Calculated properties

Na2CuNiF6 [P21/c]; r2SCAN+U shifted to the HSE06 gap; refractive index at 589 nm (at 48° from c): 1.45; refractive index at 589 nm (at 18° from a): 1.50; refractive index at 589 nm (at 7° from b): 1.50
LaSe2I2 [P-1]; r2SCAN+rVV10 shifted to the HSE06 gap; refractive index at 589 nm (at 30° from c): 2.31; refractive index at 589 nm (at 6° from b): 2.54; refractive index at 589 nm (at 22° from a): 3.37
K3OsH7 [Fmm2]; r2SCAN shifted to the HSE06 gap; refractive index at 589 nm (along a): 1.81; refractive index at 589 nm (along b): 1.85; refractive index at 589 nm (along c): 1.81
monoclinic BaAg8S5 [P21/m, no. 11]; r2SCAN shifted to the HSE06 gap; refractive index at 589 nm (at 14° from c): 3.21; refractive index at 589 nm (at 33° from a): 3.28; refractive index at 589 nm (along b): 3.33